We ran DD-r2SCAN on C on O's site next to Mg on Hf's site in HfO2 (Pca21) (in its lowest form at each charge) (remark: not checked against measurements) and found that its defect relaxation volume in charge state +4 at E_F = E_VBM is 5.9 Å³, its relaxation volume at charge +4, Fermi level at the bottom of the conduction band is 13.1 Å³, its slope of defect formation energy vs. (001) biaxial tensile strain, charge state +4, Fermi level at VBM is -171 meV/% and its slope of defect formation energy vs. tensile strain, uniaxial stress along [100], charge +4, Fermi level at the valence band edge is -108 meV/%.

We ran PBEsol on r2SCAN geometries on Al diffusion via vacancies in TaN (#187) (replacing nitrogen, with a nitrogen-site vacancy as its partner) (remark: not checked against measurements; may not be converged with the cell's size) and found that its solute–vacancy binding enthalpy at 0 K (positive when the pair is bound) is 0.75 eV.

When the reaction Mo(CO)6 → MoC6O6(NH2)* (in which the surface's Si-N bond parts, with what it took from the surface in brackets) at a full inhibitor layer of butylamine (bound by BuNH2 → C4H11N*; 1.7 per nm²) on amorphous Si₃N₄ surface with 4.3 NH₂ nm⁻² and 4.3 NH nm⁻² (A = 1.16 nm², P = 10 Pa) is calculated with transition-state theory on HSE06-D3(BJ)//r2SCAN+rVV10 (remark: not checked against measurements; its edge-sharing tetrahedra may be unusually reactive; one patch of a glass that a learned potential made; the product can fall back, so it assumes a further step that takes 1 s; the slab has a lower form; with estimated vibrations), the lg(r_net / s⁻¹) per site, competing pathways excluded, T = 150 °C is -7.5, the lg(r_net / s⁻¹) per site, competing pathways excluded, T = 250 °C is -6.8 and the lg(r_net / s⁻¹) per site, competing pathways excluded, T = 350 °C is -7.5.

When a freestanding WS₂ monolayer with adsorbed NH₃ (adsorbed without dissociation, 0.72/nm²) is calculated with ωB97M-V//r2SCAN+rVV10 (remark: not checked against measurements), the binding energy to the surface (negative if bound) is -0.17 eV.

When an In atom (with a share of the trapped electrons; neighbours O at 2.20, 2.24, 2.26 and 2.34 Å; nearest metal Zn at 2.70 Å; 3.88 Å from the defect) at interstitial H (charge -1; as a hydroxyl; nearest metals In at 2.5 Å, In at 2.7 Å, Ga at 2.9 Å, In at 3.0 Å and Ga at 3.0 Å) in low-density a-InGaZnO₄ model with ρ = 5.53 g·cm⁻³ is calculated with LAK on r2SCAN geometries (remark: such values missed their lab check, which had only other elements; a learned potential made the glass; it may ionize in a larger cell; metals trap two of the electrons, and in HSE06 such forms are almost never as stable as charge +1), the ¹¹⁵In quadrupolar coupling constant C_Q is -202 MHz and the asymmetry parameter η of the electric field gradient tensor is 0.43.

When the transfer of a cyclo[CCHCHCHCH] ligand from Nb(cyclo[CCHCHCHCH])(CO)₄* to the Si-terminated NbSi₂(101̄2) surface, leaving Nb(CO)₄* is calculated with r2SCAN+rVV10//rev-vdW-DF2 (remark: the same calculation in rev-vdW-DF2 missed its lab check; the surface itself rearranges), the activation barrier relative to the adsorbed reactant is 1.16 eV.

When the aqueous cleavage of the In-O bond of In(OH)2(H2O)-OGa(OH)2(H2O) (a cluster model of an oxide of In, Ga, Zn or Sn, such as IGZO or ITO) by HF (1 M etchant, 3 more waters treated explicitly, bond from the metal to the incoming group forms first) is calculated with r2SCAN-D4/SMD//B3LYP-D4 (remark: this method missed its lab check; includes the metal's uptake of water; the metal may hold too few waters; forms with a further bridge, which can be much lower, were left out), the Gibbs free energy of the reactant complex relative to the separated reactants at 25 °C is -74.9 kJ mol⁻¹, the relative Gibbs free energy of TS1 (In-F bond making, In-O bond breaking, 25 °C, separated reactants = 0) is -38.4 kJ mol⁻¹, the relative free energy of the pre-cleavage intermediate carrying a new non-aqua ligand on the metal (25 °C, sum of isolated reactants set to zero) is -81.5 kJ mol⁻¹, the relative free energy of TS2 at 25 °C (In-O cleavage, separated reactants taken as zero) is -43.2 kJ mol⁻¹ and the relative Gibbs energy of the post-reaction complex (25 °C, separated reactants as zero) is -62.4 kJ mol⁻¹.

We ran RPBE on ZrNi2Al5 (I4/mmm) (remark: not checked against measurements) and found that its ballistic conductance per unit area across the (001) plane is 0.293 ×10¹⁵ S/m², its ballistic conductance per unit area across the (100) plane is 0.492 ×10¹⁵ S/m², its ballistic conductance per unit area across the (110) plane is 0.500 ×10¹⁵ S/m², its ballistic conductance per unit area across the (101) plane is 0.480 ×10¹⁵ S/m², its ballistic conductance per unit area across the (111) plane is 0.493 ×10¹⁵ S/m² and its orientation-averaged ballistic conductance per unit area is 0.431 ×10¹⁵ S/m².

When Mn migration by the interstitial mechanism in wurtzite ZnO (P63mc) (path: the lowest for long-range travel, charge +2) is calculated with DFT (r2SCAN) (remark: a rival form or path lies close; the supercell may bias an open shell's anisotropy; not checked against measurements), the ΔP_min, lowest principal value of the transition-state elastic dipole tensor less the orientational average of the ground-state one (P > 0 for expansion) is -1.2 eV, the ΔP_2 (ΔP_1 ≤ ΔP_2 ≤ ΔP_3), principal values of the saddle-point elastic dipole minus the orientation-averaged ground-state dipole, positive = expansive is 1.7 eV and the max. principal value of the migration dipole tensor, transition state minus orientational average of the ground state (> 0 for expansion) is 3.9 eV.

We ran r2SCAN+rVV10 on one Ru adatom on free-standing monolayer h-BN with a tetravacancy (one N and its three neighbours removed) whose 6 rim atoms each hold one H (remark: this method missed its lab check; a lower state that displaces an atom of the sheet isn't counted) and found that its binding energy at the global-minimum site with respect to the free atom, positive if bound is 0.88 eV, its adsorption energy at the most stable site relative to bulk Ru, negative if more stable than the bulk is 5.79 eV and its ΔE at the most stable site, relative to an adatom on the defect-free sheet is 0.01 eV.

When bis(ethylcyclopentadienyl)ruthenium adsorbed on a full inhibitor layer of butyltrihydroxysilane (bound by Si(nBu)(OH)3 → SiC4H11O3* + H*; 2.8 per nm²) on model SiOCH: methylated a-SiO₂, 2.8 Si-CH₃ nm⁻², 1.4 OH nm⁻² (A = 1.45 nm², P = 10 Pa) is calculated with transition-state theory on r2SCAN+rVV10 (remark: not checked against measurements; one patch of a glass that a learned potential made; the slab may have a lower form; with estimated vibrations), the base-10 logarithm of the equilibrium fractional coverage of the intact adsorbate at 250 °C, without reactions is -7.6.

When the elementary step CCHCHCCHC* + * → CCHCHC* + CHC* on Co(0001) is calculated with harmonic transition-state theory on rev-vdW-DF2 (remark: this method missed its lab check on barriers; the saddle has no imaginary mode on a rigid slab; the barrier may be too low, as DFT didn't follow the whole path), the log10 of the forward rate constant in s⁻¹ at 200 °C is 3.6, the log10 of the forward rate constant in s⁻¹ at 300 °C is 5.3, the log10 of the forward rate constant in s⁻¹ at 400 °C is 6.6 and the log10 k_b (s⁻¹ per site, unit coverages) at 300 °C is 4.6.